1. Cs7Ni4F15 (P2_1/c): r2SCAN+U d_NN(Ni–F) 1.96 Å, d_NN(Cs–F) 2.93 Å
2. Cs2Zn(SO4)2·6H2O (P2_1/c): r2SCAN d_NN(H–O) 0.98 Å, d_NN(S–O) 1.48 Å, d_NN(Zn–O) 2.05 Å, d_NN(Cs–O) 3.06 Å
3. Co5Zn2AlB2 (P4/mbm): r2SCAN d_NN(Co–B) 1.97 Å, d_NN(Co–Al) 2.40 Å, d_NN(Zn–B) 2.42 Å
4. KCmO2 (R-3m): r2SCAN Cm–O nearest-neighbor distance 2.39 Å, d_NN(K–O) 2.82 Å
5. B2 TiOs (Pm-3m): r2SCAN d_NN(Ti–Os) 2.67 Å
6. LiPaSe2 (R-3m): r2SCAN d_NN(Li–Se) 2.78 Å, d_NN(Pa–Se) 2.92 Å
7. Rb2InWF6 (Fm-3m): r2SCAN+U d_NN(W–F) 2.07 Å, d_NN(In–F) 2.55 Å, d_NN(Rb–F) 3.28 Å
8. V2Rh3Pt4 (C2/m): r2SCAN d_NN(V–Rh) 2.61 Å, NN Pt–Pt separation 2.68 Å, d_NN(Rh–Pt) 2.68 Å